* an isolated pair of neutral Tc and Ru atoms, lowest electronic state found, spin-unrestricted: scalar-relativistic r2SCAN expectation value of S² (1.3 Å apart) 3.76, expectation value of S² (1.4 Å apart) 1.32, expectation value of S² (1.5 Å apart) 1.18, expectation value of S² (1.6 Å apart) 1.05, expectation value of S² (1.8 Å apart) 1.01, expectation value of S² (2 Å apart) 4.01